DFT results

compound  symmetry  system  functional  remark  surface formation energy [J/m^2]
(110)-oriented tetragonal Mg3HfAu4 surface  P4/mmm, tetragonal  11.4 Å thick  r²SCAN  -  1.09
(110)-oriented tetragonal Ni3CuAl2 surface  P4/mmm, tetragonal  6.1 Å thick  LDA  doubtful: it includes the strain energy of another functional's geometry  1.94
Pt5B2  C2/c  (110) surface, 9.0 Å film  PBEsol  -  1.90
(100)-oriented monoclinic SrAu2Sn2 surface  P21/m, monoclinic  9.5 Å thick  MS1  doubtful: it includes the strain energy of another functional's geometry  0.70
(010)-oriented monoclinic W2Ga2Al7 surface  C2/m, monoclinic  12.2 Å thick  PBEsol  -  1.47
(110)-oriented tetragonal MgY2Sc surface  P4mm, tetragonal  12.4 Å thick  SCAN+rVV10  doubtful: it includes the strain energy of another functional's geometry  1.13
(010)-oriented orthorhombic RhPtGe2 surface  Pmn21, orthorhombic  5.5 Å thick  PBEsol  -  2.02
V8Au  I4/mmm  (101) surface, 11.6 Å film  HSE06  doubtful: it includes the strain energy of another functional's geometry  2.62
(11-20)-oriented rhombohedral Li2TlAsI6 surface  R-3, rhombohedral  10.8 Å thick  PET-MAD-S 1.6 (machine-learned potential)  -  0.13
CaY2Se4  Imma  (110) surface, 5.8 Å film  MS1  doubtful: it includes the strain energy of another functional's geometry  0.36
(010)-oriented triclinic InGa3PSb3 surface  P1, triclinic  6.4 Å thick  r²SCAN  -  0.53
(100)-oriented orthorhombic Al2BiSbO8 surface  Cmmm, orthorhombic  9.6 Å thick  PBEsol  -  1.78
Sc2Ga3AlN6  C2/m  (100) surface, 4.5 Å film  PBEsol  -  2.39
(11-20)-oriented hexagonal Rh2Sn3 surface  P63/mmc, hexagonal  6.3 Å thick  PBEsol  -  1.22
(10-11)-oriented rhombohedral Ru2Pt3 surface  R-3m, rhombohedral  4.7 Å thick  PBEsol  -  2.56
Pb2CdSe2Te  Immm  (010) surface, 6.1 Å film  MACE-MPA-0 (machine-learned potential)  -  0.09
(11-20)-oriented rhombohedral Na2ScO6I surface  R-3, rhombohedral  11.0 Å thick  r2SCAN+D3(BJ)  -  1.72
(11-20)-oriented trigonal Hf3TiBi2P2 surface  P3m1, trigonal  9.4 Å thick  GAM  doubtful: it includes the strain energy of another functional's geometry  1.33
(11-20)-oriented trigonal Sr3SSe2 surface  P-3m1, trigonal  8.7 Å thick  LDA  doubtful: it includes the strain energy of another functional's geometry  0.94
NbNiAl2  I-4m2  (100) surface, 7.5 Å film  LDA  doubtful: it includes the strain energy of another functional's geometry  2.03
Cd2ZnS3  Pmn21  (010) surface, 12.1 Å film  PET-OMat-S (machine-learned potential)  -  0.37
(010)-oriented orthorhombic ZrMnP surface  Pnma, orthorhombic  5.4 Å thick  HSE12  doubtful: it includes the strain energy of another functional's geometry  1.70
(100)-oriented tetragonal RuNiCuAl2 surface  I4mm, tetragonal  4.4 Å thick  LDA (VWN)  doubtful: it includes the strain energy of another functional's geometry  2.75
(100)-oriented tetragonal Zr2Sn surface  P4/nmm, tetragonal  10.2 Å thick  HSE06  doubtful: it includes the strain energy of another functional's geometry  1.85
La3Cu2Zn7  C2/m  (100) surface, 4.4 Å film  PBEsol  -  1.13
(010)-oriented orthorhombic Sc2HfPd3Ge3 surface  Amm2, orthorhombic  5.8 Å thick  rev-vdW-DF2  doubtful: it includes the strain energy of another functional's geometry  1.87
(11-20)-oriented rhombohedral AlBiS2 surface  R-3m, rhombohedral  7.0 Å thick  r²SCAN  -  0.32
(10-10)-oriented hexagonal Mg3La3Ir2Au surface  P-62m, hexagonal  19.6 Å thick  HSE06  doubtful: it includes the strain energy of another functional's geometry  0.89
(10-10)-oriented hexagonal LaCuGa surface  P-62m, hexagonal  6.1 Å thick  PBEsol  -  1.23
(100)-oriented orthorhombic Co2Pd6Ni surface  Fmmm, orthorhombic  7.6 Å thick  r²SCAN  -  1.83
SrAuAg  P-6m2  (11-20) surface, 4.7 Å film  HSE06  doubtful: it includes the strain energy of another functional's geometry  0.73
(110)-oriented cubic VMnRuCo surface  F-43m, cubic  8.2 Å thick  PET-OMat-S (machine-learned potential)  -  2.22